[GGA-PBEsol] TiNbP2 (Imm2), (1 0 0) facet, thickness t = 5.0 Å: average DOS within approximately ±0.2 eV of the Fermi level = 0.830 states/eV per atom
[GGA-PBE] AgHF2 (R-3m), (11-20) facet, thickness t = 9.3 Å: ionization potential = 5.77 eV
[PET-OMat-S (machine-learned potential)] MgHgSe2 (R3m), Se-site P (P_{Se}) (next to 1 Hg and 3 Mg), 1 out of 14: substitution energy = 1.95 eV
[rev-vdW-DF2] Ge2BiSb3Te8 (Pm), free-standing 2D crystal, 1-layer slab (remark: doubtful): electron affinity = 4.41 eV
[revPBE+D3(BJ)] Ag2Bi2TeSCl4 (Amm2) (remark: doubtful: it includes the strain energy of another functional's geometry): formation energy referenced to the Cmcm phases of AgBiSCl2 and AgBiTeCl2 = -3.143 meV per atom
[GGA-PBE] FeIn2O4 (Fd-3m) (remark: doubtful: it includes the strain energy of another functional's geometry): ΔEf = -1.40 eV per atom
[r²SCAN] HfNCl, free-standing 2D crystal: electron affinity = 4.33 eV
[r²SCAN] Y2O3 (Pccn), (0 1 0) facet, thickness t = 6.1 Å: average distance from each atom to its closest neighbor = 2.211 angstrom, film thickness (nucleus to nucleus) = 4.470 angstrom, shortest interatomic distance d_min = 2.204 angstrom
[r²SCAN] Ru5Ir (P-6m2), Ag substituting for Ru (site 2 of 3), 20% Ag (remark: doubtful: the average over energy may be far from the value at the Fermi level itself, and can even change the other way): average DOS within approximately ±0.4 eV of the Fermi level = 0.909 states/eV per atom
[GGA-PBE] HfGeO4 (Ima2): ΔEf = -2.44 eV per atom
[GGA-PBE] HfTiO4 (I41md), (1 1 0) facet, thickness t = 7.1 Å: computed Eg (direct) = 2.589 eV
[r²SCAN] Ta4AlC3 (P63/mmc), Hg substituting for Al, 25% Hg: unit-cell parameter a = 3.131 angstrom, cell parameter along the c axis = 24.30 angstrom, average distance from the impurity site to the 12 nearest atoms = 3.079 angstrom, volume change per atom = 0.993 %
[GGA-PBE] GaAlO3 (R-3), (11-20) surface, 9.9 Å film: electron affinity = 4.81 eV
[r²SCAN] anatase-type IrO2, neutral native Ir interstitial (Ir_{i}), periodic cell with 30 atoms: maximum displacement of a host atom from its unrelaxed position = 0.976 angstrom
[SevenNet-l3i5+D3(BJ) (machine-learned potential)] CdHg3Te4 (P-43m): ΔEf = -0.17 eV per atom
[GGA-PBE] Sn3SiO8 (Cmmm), neutral vacant O site (Va_{O}) (next to 1 Si), periodic cell with 24 atoms (remark: doubtful: the result may have an error that comes from the set-up or the analysis): mean outward displacement of first-shell atoms from the defect site = 0.242 angstrom